| compound | system | method | remark | result |
|---|---|---|---|---|
| dimer-reconstructed Si(100)-(2×1) surface with each dimer atom capped by one F | etch step (*Ge)2SiF2 + HF(g) → (*Ge)SiF3 + *GeH (HF breaking the Si-Ge back bond; once the site has reacted with 1 F2; Ge in place of three of the site's Si neighbours), A = 1.18 nm² per surface cell | transition-state theory on rev-vdW-DF2//r2SCAN+rVV10 | r2SCAN+rVV10 missed its lab check on barriers | log10 r (r in s⁻¹ per free site) from the gas phase at 1 Torr, 25 °C -12.0; log10 r (r in s⁻¹ per free site) from the gas phase at 1 Torr, 250 °C -5.9; log10 r (r in s⁻¹ per free site) from the gas phase at 1 Torr, 600 °C -2.5; log10 of the surface reaction rate constant in s⁻¹ at 25 °C, from the adsorbed state -6.2; log10 of the surface reaction rate constant in s⁻¹ at 250 °C, from the adsorbed state 1.5 |
| α-cristobalite SiO2(101) with 4.9 single silanols per nm² | reaction O-WF5* + H → O-WF4* + HF (ligand's removal by a hydrogen atom; following O-H* + WF6 → O-WF5* + HF; the grafted W is bonded to one O of the surface), 1.63 nm² cell | transition-state theory on HSE06-D3(BJ)//r2SCAN+rVV10 | not checked against measurements | log10 of the barrier-crossing rate in s⁻¹ per vacant site from the gas phase at 100 °C and 1 Torr -1.2; log10 of the barrier-crossing rate in s⁻¹ per vacant site from the gas phase at 200 °C and 1 Torr 0.2; log10 of the barrier-crossing rate in s⁻¹ per vacant site from the gas phase at 300 °C and 1 Torr 1.2; log10 of the barrier-crossing rate in s⁻¹ per vacant site from the gas phase at 400 °C and 1 Torr 1.8 |
| bare Si(001)-2×1 surface | reaction SiHCl3(g) → SiCl3* + H* (dissociative adsorption) at neighbouring atoms of two dimers in one row (bare Ge and bare Ge), lateral cell area of 2.36 nm² | transition-state theory on RPBE//r2SCAN+rVV10 | r2SCAN+rVV10 missed its lab check on barriers; a state with two lone dangling bonds may have a lower, spin-polarized form | log10 r (r in s⁻¹ per free site), from the gas phase at 1 Torr and 400 °C -4.9; log10 r (r in s⁻¹ per free site), from the gas phase at 1 Torr and 600 °C -3.5; log10 r (r in s⁻¹ per free site), from the gas phase at 1 Torr and 800 °C -2.5; log10 r (r in s⁻¹ per free site), from the gas phase at 1 Torr and 1000 °C -1.8 |